Computed values

With HSE06, we obtain for ordered Li3As0.5P0.5 (P-6m2) (1/1 SL) a calculated band-gap energy of 1.18 eV.
With MACE-MPA-0 (machine-learned potential), we obtain for ZrTi2CuGa2 (I4/mmm) a stiffness matrix element C44 of 74.93 GPa, a Hill-averaged Poisson ratio of 0.309, a vL (polycrystal) of 5.244 km/s, a speed of sound (shear waves, polycrystal) of 2.755 km/s and a Debye temperature from elastic wave velocities of 361.6 K.
Calculations on ZrSnTe4 (P2/m) with SOGGA (remark: doubtful: it includes the strain energy of another functional's geometry) yield a formation energy from the elements of -0.43 eV per atom.
Calculations on Zr2RhNiCu2Al2 (P-4m2) with PET-OMat-S (machine-learned potential) yield a lowest zone-centre optic mode frequency (negative when imaginary) of 45.87 cm⁻¹.
Calculations on Ca2SbN3 (C2/c) with PBEsol (remark: without LO-TO splitting) yield an ω_max(Γ) of 644 cm⁻¹.
With r²SCAN-L, we obtain for ordered AgAl0.5Ga0.5S0.5Se1.5 (P1) a formation energy from the elements of -0.64 eV per atom.
With PBEsol, we obtain for Sc2O2S (P-3m1) a formation energy from the elements of -3.14 eV per atom. Experiment gives Sc2O2S (hexagonal, P63/mmc) a formation enthalpy of -1828 kJ/mol (298 K).
Calculations on Ba2SrBr6 (P-62m) with r²SCAN (remark: without LO-TO splitting) yield an ω_max(Γ) of 144 cm⁻¹.
Calculations on MnCuGa (P6_3/mmc) with r²SCAN (remark: without LO-TO splitting) yield an ω_max(Γ) of 275 cm⁻¹.
With r²SCAN+rVV10, we obtain for ordered Sc0.6Ga0.2Al0.2N (I4mm) a calculated band-gap energy of 0.72 eV.
With SCAN+rVV10, we obtain for InGaAl2As2Sb2 (P2) (remark: doubtful) a CBM effective mass of 0.14 m₀.
Calculations on ordered In0.25Al0.75P0.25As0.75 (Pmm2) with HSE06 yield a calculated smallest direct gap of 2.041 eV.